baddeleyite-type hafnium oxide, pair made of a niobium dopant on a hafnium site and an oxygen vacancy, charge +2, spin 1/2, on the O site with 3 Hf at a mean 2.08 Å, about C1 symmetry, nucleus: O with 1 Nb at 2.02 Å and 3 Hf at 2.17 to 2.30 Å, 2.02 Å from the atom with the most spin; r²SCAN on HSE06 geometries; electric quadrupole interaction constant eQV_zz/h of O-17: 1.48 MHz; integrated spin magnetization in the atom's Voronoi volume: 0.023 electrons
HZO (Pc), pair made of a fluorine dopant on an oxygen site and a titanium dopant on a hafnium site, polar orthorhombic phase, Hf and Zr in alternate (001) planes, charge +2, spin 1/2, on the O site with 1 Hf and 2 Zr at a mean 2.11 Å, about C1 symmetry, nucleus: O with 1 Ti at 2.10 Å, 1 Hf at 2.16 Å, 1 O at 2.22 Å and 1 Zr at 2.36 Å, with the most spin; r²SCAN on HSE06 geometries; electric quadrupole interaction constant eQV_zz/h of O-17: -7.60 MHz; integrated spin magnetization in the atom's Voronoi volume: 0.546 electrons